First-principles data

Formula, Symmetry, Theory, Result
Rh2Ga, I4/mmm, r²SCAN, width of hyperbolic range 0.00 eV; mean interband ε2 from 800 to 2500 nm 39
Pb3Te2I2, C2/m, r²SCAN shifted to the HSE06 gap + spin-orbit coupling, refractive index at 589 nm (at 30° from a) 4.18; refractive index at 589 nm (along b) 4.66; refractive index at 589 nm (at 21° from c) 4.51